Mg3BeB16 (Pm) was studied in r²SCAN+rVV10, where its ΔHf equals -0.08 eV atom⁻¹.
Within r2SCAN, In₄Se₅S (I4̄m2, #119) is found to have a ΔHf of -0.69 eV atom⁻¹.
Within r²SCAN+rVV10, CsHf₄N₅ (R3̄m, #166) is found to have a ΔHf of -1.71 eV atom⁻¹.
LiPtRhO₄ (Imma, #74) was studied in r2SCAN, where its ΔHf equals -1.14 eV atom⁻¹.
Ba₅Pt₂Ga₂O₅ (I4/mmm, #139) was studied in r2SCAN, where its ΔHf equals -2.15 eV atom⁻¹.
Within r²SCAN+rVV10, Ge₂S₃ (Pnma, #62) is found to have a ΔHf of -0.28 eV atom⁻¹.
AlSbO₃(SeO₃) (P3, #143) was studied in r²SCAN+D4, where its ΔHf equals -1.59 eV atom⁻¹.
Within r2SCAN, MnFe₆Si (Pm3̄, #200) is found to have a ΔHf of -0.01 eV atom⁻¹.
Lu2Pd2In (P4/mbm) was studied in r2SCAN, where its ΔHf equals -0.91 eV atom⁻¹.
Si35C37 (P-4m2) was studied in r2SCAN, where its ΔHf equals -0.25 eV atom⁻¹.
AgBe₂AlO₄ (P3̄m1, #164) was studied in HSE06, where its ΔHf equals -2.42 eV atom⁻¹.
copper(I) sulfide (P3̄1c, #163) was studied in r2SCAN, where its ΔHf equals -0.11 eV atom⁻¹. Experimentally, Cu2S (α) has a formation enthalpy of -79.5 kJ/mol, or -0.275 eV/atom (298.15 K).
PtRhTe₃ (P6₃mc, #186) was studied in r²SCAN+rVV10, where its ΔHf equals -0.36 eV atom⁻¹.
LiBaTeI (P3̄m1, #164) was studied in r²SCAN+rVV10, where its ΔHf equals -1.70 eV atom⁻¹.
Pt₇Ge (I4mm, #107) was studied in r2SCAN, where its ΔHf equals -0.15 eV atom⁻¹.
double perovskite lanthanum magnesium titanate was studied in r2SCAN, where its ΔHf equals -3.58 eV atom⁻¹.